DFT results

[DFT-r2SCAN] interstitial F at the coincidence interface of tetragonal MoSi2(110) with bcc Ta(110), most stable solute site, one solute atom every 1.06 nm², 3:7 match of surface cells, rotated 24.7°, Ta strained 1.4% and -3.1% in-plane (remark: an idealized interface, with no sites tried inside the Ta): shortest F-Ta distance from the solute = 2.07 Å, Bader charge of the F solute = -0.86 e, Voronoi volume of the F solute = 11.8 Å³